First-principles data

Crystal  Symmetry  System  Theory  Remark  Result
MnIrPtAl  F-43m  -  DFT-LDA  -  density of states within about 0.2 eV of the Fermi level 0.562 states/eV per atom; mean Fermi velocity 3.861 10⁵ m/s; spin polarisation near the Fermi level -34.87 %; largest spin moment on one atom 3.631 μB
TiVGe  I4/mmm  -  vdW-DF-C09  -  density of states within about 0.2 eV of the Fermi level 0.575 states/eV per atom
Pd₄Zn₃Al  I4/mmm  -  DFT (PBEsol)  -  density of states within about 0.2 eV of the Fermi level 0.338 states/eV per atom; elastic constant C11 275.4 GPa; elastic constant C12 79.50 GPa; elastic constant C13 143.8 GPa; elastic constant C33 228.9 GPa; elastic constant C44 83.34 GPa
delafossite PdCoO₂  -  uniaxial strain ∥ [0001]: +1.5%  HSE12s  -  density of states within about 0.2 eV of the Fermi level 0.073 states/eV per atom; energy relative to the unstrained cell 4.356 meV/atom; uniaxial stress, positive in tension 9.207 GPa
TiAs  P-6m2  -  HSE06 hybrid DFT  -  density of states within about 0.2 eV of the Fermi level 0.206 states/eV per atom; spin polarisation near the Fermi level 18.95 %; largest spin moment on one atom 0.717 μB
Pd₂CuIn  P4/mmm  -  r²SCAN-L  -  density of states within about 0.2 eV of the Fermi level 0.222 states/eV per atom; mean Fermi velocity 6.375 10⁵ m/s
gold(II) sulfate (AuSO₄)  I4̄  -  PBEsol+SOC  -  density of states within about 0.2 eV of the Fermi level 0.693 states/eV per atom
ZrTa  P4/nmm  constrained to the ZrMo lattice  rev-vdW-DF2  -  density of states within about 0.2 eV of the Fermi level 1.269 states/eV per atom; mean Fermi velocity 4.308 10⁵ m/s
Sc₃CdGa₂  P4/mmm  -  r2SCAN meta-GGA  -  density of states within about 0.2 eV of the Fermi level 0.555 states/eV per atom
indium antimonide (InSb)  P4/nmm  constrained to the InBi lattice  HSE06+D3(BJ)  doubtful  density of states within about 0.2 eV of the Fermi level 0.167 states/eV per atom; mean Fermi velocity 6.721 10⁵ m/s
TiMoSSe₃  P3m1  -  DFT-LDA  -  density of states within about 0.2 eV of the Fermi level 0.331 states/eV per atom
NbNi  P4/mmm  constrained to the VNi lattice  HSE06 hybrid DFT  -  density of states within about 0.2 eV of the Fermi level 0.438 states/eV per atom; spin polarisation near the Fermi level 12.40 %; largest spin moment on one atom 0.308 μB
Ta₃Sn  P4/mmm  -  LDA (VWN)  -  density of states within about 0.2 eV of the Fermi level 0.821 states/eV per atom; mean Fermi velocity 3.142 10⁵ m/s
YAg₂Al  P6₃/mmc  constrained to the YPd₂Al lattice  HSEsol+SOC  -  density of states within about 0.2 eV of the Fermi level 0.476 states/eV per atom
BaIrSiO₆  P312  ε = +2% along [112̄0], all other strain components zero  optB86b-vdW  -  density of states within about 0.2 eV of the Fermi level 0.643 states/eV per atom; spin polarisation near the Fermi level 27.29 %; largest spin moment on one atom 0.774 μB
IrAl₅  Pmmm  (010)-plane biaxial strain: +2.4%, cell clamped out of plane  MGGAC  -  density of states within about 0.2 eV of the Fermi level 0.343 states/eV per atom
ZrSi2-type hafnium digermanide  -  uniaxial strain ∥ [001]: -2%  r²SCAN+SOC  -  density of states within about 0.2 eV of the Fermi level 0.277 states/eV per atom
WMoRhAg  Pmmm  -  GAM  -  density of states within about 0.2 eV of the Fermi level 1.036 states/eV per atom; mean Fermi velocity 3.080 10⁵ m/s; Drude plasma energy (mean over directions) 4.895 eV; resistivity times mean free path, ρλ (mean over directions) 8.430 10⁻¹⁶ Ω m²
CaRu₃B₂  P6/mmm  -  r2SCAN meta-GGA  -  density of states within about 0.2 eV of the Fermi level 0.961 states/eV per atom; Drude plasma energy (mean over directions) 4.999 eV; Drude plasma energy (in the basal plane) 3.866 eV; Drude plasma energy (along c) 6.715 eV; resistivity times mean free path, ρλ (mean over directions) 7.525 10⁻¹⁶ Ω m²; resistivity times mean free path, ρλ (in the basal plane) 11.24 10⁻¹⁶ Ω m²
Ir₄NiSi₂  R3̄m  (0001) biaxial strain, ε = +1.5%  r2SCAN meta-GGA  -  density of states within about 0.2 eV of the Fermi level 0.575 states/eV per atom; energy relative to the unstrained cell 9.287 meV/atom; mean in-plane stress, positive in tension 7.143 GPa
YPd₂As₂  P3̄m1  -  HSE06 hybrid DFT  -  density of states within about 0.2 eV of the Fermi level 0.535 states/eV per atom; shear modulus (Hill average) 37.27 GPa; Young's modulus (Hill average) 100.2 GPa; elastic constant C11 160.5 GPa; elastic constant C12 82.86 GPa; elastic constant C13 81.16 GPa
Au₂ZnGeTe₄  I4̄2m  -  PBEsol+D3(BJ)  -  density of states within about 0.2 eV of the Fermi level 0.211 states/eV per atom
Sc₃S₄  I4/mmm  (100)-plane biaxial strain: +1.6%, cell clamped out of plane  r2SCAN meta-GGA  -  density of states within about 0.2 eV of the Fermi level 0.286 states/eV per atom; energy relative to the unstrained cell 6.976 meV/atom; mean in-plane stress, positive in tension 3.359 GPa
CoAuBi₃  P2₁/m  (001) biaxial strain, ε = +2%  DFT (PBEsol)  -  density of states within about 0.2 eV of the Fermi level 0.598 states/eV per atom; energy relative to the unstrained cell 5.456 meV/atom; mean in-plane stress, positive in tension 1.827 GPa